Simulation summary

Task: estimate the PBE0-D3(BJ) result for the gas-phase reaction TeHCl → TeCl + H.
Answer: d(Te-H) to the leaving ligand in the reactant 1.661 Å, total Mayer-Wiberg bond order to the leaving ligand 0.98, relaxed force constant of the cleaved bond, before cleavage 269 N/m, atoms-in-molecules (AIM) charge on the leaving ligand in the reactant -0.21 e and bond snapping energy (electronic, unrelaxed fragments) 284 kJ/mol